First-principles data

When La at the Hf position paired with Lu at the Hf position in monoclinic hafnium oxide (charge -1, spin 1/2, about C1 symmetry, nucleus: O with 1 O at 2.13 Å, 3 Hf at 2.19 to 2.21 Å and 1 Lu at 2.47 Å, 2.13 Å from the atom with the most spin) is calculated with DD-PBE0 on HSE06 geometries (remark: this charge is never the stable one), the a_iso(¹⁷O) is -68.7 MHz, the ¹⁷O dipolar hyperfine coupling T (A∥ = a_iso + 2T) is -64.5 MHz, the ¹⁷O C_Q is -6.02 MHz and the net unpaired spin inside the atomic Voronoi polyhedron is 0.393 electrons.
We ran HSE06 on Sc at the Sn position in rutile tin dioxide (charge 0, spin 1/2, about Cs symmetry, nucleus: O with 2 Sn at 2.16 to 2.18 Å and 1 Sc at 2.26 Å, with the most spin) and found that its a_iso(¹⁷O) is -50.5 MHz, its ¹⁷O dipolar hyperfine coupling T (A∥ = a_iso + 2T) is -129 MHz, its ¹⁷O C_Q is -13.7 MHz, its η_EFG is 0.34, its net unpaired spin inside the atomic Voronoi polyhedron is 0.884 electrons and its s contribution to the site's PAW-sphere spin magnetisation is 0.013 electrons.